Within TPSS, a two-dimensional structure of PbSeO3 is found to have an electron affinity of 5.1 eV.

Within r2SCAN+SOC, a sheet of Bi2SbAsSe3Te3 (remark: doubtful) is found to have an electron affinity of 5.1 eV.

Within LAK, a two-dimensional structure of PbPS3 (in-plane ε_xx = ε_yy = +2%) is found to have an electron affinity of 4.1 eV.

A sheet of WMoO6 was studied in r2SCAN+rVV10 (remark: doubtful), where its electron affinity equals 7.5 eV.